Computed values

crystal  space group  system  method  remark  result
Sc7Te  Cmcm  -  DFT-PBEsol  doubtful: it relaxed to a cell whose proportions differ from the given one's by over 8%  electronic density of states near the Fermi level (within about 0.4 eV) 1.310 states/eV per atom
Ti$_3$CrCuTe$_8$  No. 160  -  DFT (r2SCAN)  -  electronic density of states near the Fermi level (within about 0.4 eV) 0.402 states/eV per atom; spin polarization around the Fermi energy 15.84 %; maximum local spin moment 3.222 μ_B; energy relative to the composition-weighted average of Ti$_4$CuTe$_8$ and Cr$_4$CuTe$_8$ in their F$\bar{4}$3m forms -11.78 meV/atom
Mo2TiWS8  Pmm2  Re_{Mo} defect (site 2 of 2), 1 in 4  HISS  -  electronic density of states near the Fermi level (within about 0.4 eV) 0.120 states/eV per atom
SrHf$_2$N$_3$  No. 71  -  OFR2  -  electronic density of states near the Fermi level (within about 0.4 eV) 0.256 states/eV per atom
InB$_4$P$_5$  No. 8  -  GFN1-xTB (tight binding)  -  electronic density of states near the Fermi level (within about 0.4 eV) 0.020 states/eV per atom
Sr$_2$Au$_4$Al$_3$Ge  No. 115  -  DFT (r2SCAN)  -  electronic density of states near the Fermi level (within about 0.4 eV) 0.390 states/eV per atom
Fe$_5$Ni$_7$  No. 65  -  hybrid DFT (HSE06)  -  electronic density of states near the Fermi level (within about 0.4 eV) 0.331 states/eV per atom; spin polarization around the Fermi energy -36.86 %; maximum local spin moment 3.219 μ_B
Heusler TaCo$_2$Al  -  vanadium replacing Ta, 1 in 8  DFT-PBEsol  -  electronic density of states near the Fermi level (within about 0.4 eV) 0.576 states/eV per atom; spin polarization around the Fermi energy 3.47 %; total spin magnetic moment of the cell 15.56 μ_B; maximum local spin moment 0.983 μ_B
V$_4$AuSiC$_2$  No. 187  neutral vanadium-on-Au antisite, 32-atom cell  DFT-PBEsol  -  electronic density of states near the Fermi level (within about 0.4 eV) 0.699 states/eV per atom
TiNb$_2$N$_3$  No. 187  P replacing N (next to 6 Nb), 1 in 12  HSEsol  -  electronic density of states near the Fermi level (within about 0.4 eV) 0.305 states/eV per atom
Sn$_4$GeSi$_7$  No. 8  -  vdW-DF-cx  -  electronic density of states near the Fermi level (within about 0.4 eV) 0.092 states/eV per atom
MgPd4Sb  C2/m  neutral Sb-on-Pd antisite (next to 3 Mg, 7 Pd and 2 Sb), 36-atom cell  optB88-vdW  -  electronic density of states near the Fermi level (within about 0.4 eV) 0.380 states/eV per atom
Be$_2$Nb$_3$  No. 127  Mn replacing Nb (12-fold site), 1 in 18  hybrid DFT (HSE06)  -  electronic density of states near the Fermi level (within about 0.4 eV) 0.657 states/eV per atom
Hf$_4$TaC$_3$N$_2$  No. 8  neutral vacant Hf site (site 2 of 4), 30-atom cell  MGGAC  -  electronic density of states near the Fermi level (within about 0.4 eV) 0.177 states/eV per atom
TaCoSi  No. 62  Ge replacing Si, 1 in 8  DFT (LDA)  -  electronic density of states near the Fermi level (within about 0.4 eV) 0.483 states/eV per atom
TiW  R3  -  r2SCAN+rVV10  -  electronic density of states near the Fermi level (within about 0.4 eV) 0.935 states/eV per atom
BaLaAs  No. 69  -  DFT (r2SCAN)  -  electronic density of states near the Fermi level (within about 0.4 eV) 0.875 states/eV per atom; isotropic shear modulus μ (Hill approximation) 18.35 GPa; E$_{VRH}$ 47.48 GPa; Poisson's ratio (Voigt–Reuss–Hill average) 0.294; longitudinal acoustic velocity (polycrystalline average) 3.296 km/s; aggregate shear-wave velocity V$_S$ 1.781 km/s
Zr$_2$Si  No. 140  Sr replacing Zr, 1 in 16  DFT (r2SCAN)  -  electronic density of states near the Fermi level (within about 0.4 eV) 0.665 states/eV per atom
Y$_6$N$_5$F  No. 12  -  DFT (r2SCAN)  -  electronic density of states near the Fermi level (within about 0.4 eV) 0.204 states/eV per atom
Y8GeP3S4  R-3m  neutral S vacancy (site 1 of 2), 32-atom cell  DFT-PBEsol  -  electronic density of states near the Fermi level (within about 0.4 eV) 0.292 states/eV per atom
Fe$_2$CoGa  No. 123  Pd replacing Co, 1 in 8  DFT (r2SCAN)  -  electronic density of states near the Fermi level (within about 0.4 eV) 0.512 states/eV per atom; spin polarization around the Fermi energy -30.87 %; total spin magnetic moment of the cell 53.25 μ_B; maximum local spin moment 2.817 μ_B
Mg$_9$GaSn$_2$  No. 123  Al replacing Sn, 1 in 8  DFT-PBEsol  -  electronic density of states near the Fermi level (within about 0.4 eV) 0.387 states/eV per atom
BaLaSb  No. 139  Sn replacing Sb, 1 in 10  SCAN+rVV10  -  electronic density of states near the Fermi level (within about 0.4 eV) 0.992 states/eV per atom
YSc$_2$AlC  No. 123  neutral vacant Y site, 30-atom cell  r2SCAN+SOC  -  electronic density of states near the Fermi level (within about 0.4 eV) 0.500 states/eV per atom
FePt4PdP  P4/mmm  neutral O interstitial, 28-atom cell  DFT (r2SCAN)  not the ground state  electronic density of states near the Fermi level (within about 0.4 eV) 0.494 states/eV per atom; spin polarization around the Fermi energy -32.96 %; total spin magnetic moment of the cell 18.19 μ_B; maximum local spin moment 3.603 μ_B
Pd$_3$Al  No. 140  Ge replacing Al, 1 in 8  DFT (r2SCAN)  -  electronic density of states near the Fermi level (within about 0.4 eV) 0.499 states/eV per atom
Cr3Si4  I4/mmm  Al substituting for Si (next to 6 Cr and 4 Si), 1 in 20  DFT (r2SCAN)  -  electronic density of states near the Fermi level (within about 0.4 eV) 0.344 states/eV per atom
Nb7Mo5  Cmmm  V substituting for Mo (next to 4 Mo and 4 Nb), 1 in 10  hybrid DFT (HSE06)  -  electronic density of states near the Fermi level (within about 0.4 eV) 0.754 states/eV per atom
Pt5Cu3  R-3m  neutral Pt vacancy (site 2 of 3), 32-atom cell  r2SCAN+SOC  -  electronic density of states near the Fermi level (within about 0.4 eV) 0.657 states/eV per atom
V  Im-3m  Gd substituting for V, 1 in 32  DFT-PBEsol  -  electronic density of states near the Fermi level (within about 0.4 eV) 1.552 states/eV per atom; spin polarization around the Fermi energy 0.30 %; total spin magnetic moment of the cell 7.526 μ_B; maximum local spin moment 6.880 μ_B
Pt$_2$AgCuAl$_4$  No. 25  -  WC  -  electronic density of states near the Fermi level (within about 0.4 eV) 0.267 states/eV per atom
HfZrInAl  P4mm  Fe substituting for Al, 1 in 8  DFT-PBEsol  -  electronic density of states near the Fermi level (within about 0.4 eV) 0.697 states/eV per atom; spin polarization around the Fermi energy 5.12 %; maximum local spin moment 1.523 μ_B